Computed values

amorphous InGaZnO4, O atom (bonded to 2 In and 1 Ga; 3.49 Å from the defect) at interstitial H (charge +1; as a hydroxyl; nearest metals Zn at 2.5 Å, Zn at 2.5 Å, In at 2.6 Å, In at 2.8 Å and In at 3.1 Å) by r2SCAN meta-GGA (remark: not checked against measurements; a learned potential made the glass; includes a lasting rearrangement of the glass; without the cell's charged background, about 0.2 eV higher per unit of positive charge; with the core hole its sign may differ) → initial-state O 1s binding-energy shift (relative to its element's mean in the defect-free film) -0.30 eV, initial-state O 1s binding-energy shift (relative to the same atom without the defect) 0.10 eV